Computed values

HSE06 predicts that chalcopyrite AgInS2 in I-42d has a calculated band gap of 1.5 eV. Experiment gives it a band gap of 1.9 eV (chalcopyrite, direct, at unspecified low temperature, electroreflectance).